First-principles data

Crystal & Symmetry & Case & Method & Remark & Result \\
\hline
Al$_7$NiPt$_2$Ru$_4$ & P4mm & at 6 GPa & r2SCAN meta-GGA & - & volume 13.0 Å³ per atom \\
FePt & R-3m & - & revTPSS & doubtful: it includes the strain energy of another functional's geometry & energy relative to the CsCl type structure -58.35 meV/atom \\
A15 GaNb$_3$ & Pm$\bar{3}$n & - & GGA-PBEsol & - & density of states within about 0.2 eV of the Fermi level 1.440 states/eV per atom \\
C$_2$LaNb & P4/mmm & - & r2SCAN meta-GGA & without LO-TO splitting & highest zone-center phonon 578 cm⁻¹ \\